First-principles data

Rh2Se3Si (space group Pm, #6); r2SCAN+rVV10; enthalpy of formation -0.6 eV atom⁻¹
As2CaGa2Ge2 (space group R-3m, #166); r2SCAN+rVV10; enthalpy of formation -0.6 eV atom⁻¹